Simulation summary

We ran r2SCAN+rVV10 on wurtzite-stannite Ag2HgSnS4 and found that its average volume per atom is 24.3 Å^3/atom.
We ran r2SCAN+rVV10 on the (20-1) surface of CsNaZnTe2 (C2/c) and found that its specific surface energy is 0.27 J m-2.
We ran r2SCAN+rVV10 on the (110) cubic Sc3MgAu4 surface (Im-3m, No. 229) and found that its specific surface energy is 1.34 J m-2.
We ran DFT-HSE06 on alpha-magnesium silver antimonide and found that its computed min. direct gap is 0.75 eV.
When the (10-13) trigonal CoCu3Al6 surface (P3m1, No. 156) (no spin) is calculated with DFT-r2SCAN, the specific surface energy is 1.56 J m-2.
We ran DFT-r2SCAN on tetragonal Sc2CoGe2 (P4/mbm, No. 127) and found that its net magnetization is 0.20 Bohr magnetons per atom.
We ran a photodiode's simulation (drift-diffusion, with HSE06's gap and carriers and r2SCAN+rVV10's spectrum) on SiSe (P21/c) (wavelength: 800, thickness: 600, diameter: 5, bias: 1.2, gap: HSE06, bands: hse06) and found that its bandwidth (BW) as a photodiode is 9.86 GHz, its photodiode quantum efficiency (QE) at 800 nm is 53 %, its bandwidth × quantum efficiency is 5.20 GHz and its photodiode saturation current density is 2909.9 A/cm².
We ran isotropic Eliashberg theory in r2SCAN on Ni3RuSi2 (P21/m) (spin-orbit: if heavy) and found that its superconducting Tc within the isotropic approximation to Eliashberg theory is 0.0 K.
When rhombohedral Li3PrS3 (R-3, No. 148) is calculated with DFT-r2SCAN, the electronic dielectric constant is 4.50, the minimum optical phonon frequency at q = 0 is 89 cm-1, the maximum zone-center phonon frequency with LO-TO splitting is 448 cm-1 and the mean polar phonon frequency is 188 cm-1.
When calcite-type GaBO3 (R-3c) is calculated with DFT-r2SCAN, the κph,a (300 K, r2SCAN BTE) is 16.93 W/m-K, the phonon thermal conductivity along b at 300 K from r²SCAN Boltzmann transport calculations is 16.93 W/m-K, the r2SCAN BTE lattice thermal conductivity along c at 300 K is 17.50 W/m-K, the phonon mean free path at 50% cumulative lattice thermal conductivity at 300 K (BTE, r2SCAN) is 38.7 nm, the lattice contribution to the thermal conductivity at 300 K (directional average, single isotope per element, r2SCAN + BTE) is 17.46 W/m-K and the four-phonon scattering rate of heat-carrying phonons normalized to their total rate at 300 K (Boltzmann equation, r2SCAN functional) is 2.9 %.
We ran DFT-r2SCAN on IrCu (P4/nmm) and found that its crystallographic density Dx is 16.38 g/cm^3, its decomposition energy ΔEd (compound minus competing phases) is 56 meV atom⁻¹, its atomization energy per atom is 5.45 eV per atom and its electronic DOS g(EF) is 0.65 per eV per atom.
When the (100) tetragonal Y2SiTe surface (I41/amd, No. 141) is calculated with r2SCAN+rVV10, the work function is 3.94 eV.